We ran hybrid DFT (HSE06) on Sc_Hf in 1T-HfS₂ [P3̄m1, No. 164] (atoms exchanged with reservoirs of the pure elements) (remark: a hybrid suits this metal reservoir poorly; not checked against measurements) and found that its formation energy ΔEf with the Fermi level at the center of the bandgap is 0.05 eV, its thermodynamically stable charge state at EF = E_VBM + Eg/2 is -1 e and its E_f(q = -1, EF = E_VBM) is 0.97 eV.
When an ordered alloy formed by replacing 1 out of every 4 Al atoms with Y in Al1 N1 [P6₃mc, No. 186] (WZ structure, P3m1 Al₃YN₄ cell, charge state q = 0, Y substituted on whole (0001) planes, tension ∥ [0001], other σij = 0) is calculated with DFT (r2SCAN), the d_min(Y–N) at peak stress (neighbor pairs of the unstrained lattice) is 2.15 Å, the max. Y-N interatomic distance at max. stress (zero-strain neighbor list) is 2.89 Å, the d_min(Al–N) at peak stress (neighbor pairs of the unstrained lattice) is 1.93 Å and the max. Al-N interatomic distance at max. stress (zero-strain neighbor list) is 2.15 Å.
We ran r²SCAN+rVV10 on a C atom (bonded to 3 H and O) of intact adsorbed MeOH on bare α-Al₂O₃ (0001) substrate (adsorption density 0.73 nm⁻²) and found that its bonded C–H distance is 1.09 Å, its bonded C–O distance is 1.46 Å and its height h above the top non-H atom of the adsorbate-free slab is 2.8 Å.
When gaseous pyrazine is calculated with r²SCAN-D4//ωB97X-D3(BJ) (remark: this method's mean absolute error is over its lab check's limit; more diffuse functions might bind the anion more; the ion is at best metastable), the EA_adiab is 0.10 eV.
When the reaction SiH3(g) + H* → SiH4(g) (abstraction by a radical) at a surface Si atom on H-covered 4H-SiC(112̄0) (1.07 nm² surface cell) is calculated with r²SCAN+rVV10, the Bader atomic charge Q(H) of the reacting atom in the transition-state structure is -0.52 e.
We ran one-shot HSE06 on r²SCAN+rVV10 orbitals and geometries on an unsupported w-GaN(0001) film (P6_3mc, 2 cation layers) (2×2 lateral supercell (A = 35 Å²), F⁻ anions added on the positive polar face and H⁺ cations on the negative one, 3 per face) (remark: not checked against measurements; rough, as the bare film leaves this phase) and found that its HF uptake energy of the bare film, normalised to the number of charge pairs placed on its faces (negative if favourable) is -1.564 eV.
We ran r²SCAN+rVV10 on an inhibitor layer of diethyl sulfide (bound by Et2S → C2H5S* + C2H5*) on clean Ru(0001) (1.57 nm² periodic slab, molecular surface concentration 0.6 nm⁻²) (remark: this form may be reached only by further steps) and found that its covered area fraction (van der Waals spheres) is 0.23, its diameter of the largest opening between the molecules is 9.1 Å and its mean height of the topmost atoms of the molecules above the surface is 4.9 Å.
We ran B2GP-PLYP-D3(BJ)//ωB97X-D3(BJ) on the gas-phase ion-pair formation e⁻ + PMe2(OSiMe3) → PMe2⁺ + OSiMe3⁻ + e⁻ (remark: not checked against measurements) and found that its thermochemical threshold at 0 K is 9.27 eV.